Calculated properties

Compound  Functional  Density [g/cc]  Energy relative to competing phases [meV per atom]  E_coh per atom [eV per atom]
hexagonal InGaO3  r²SCAN  6.71  -2  4.72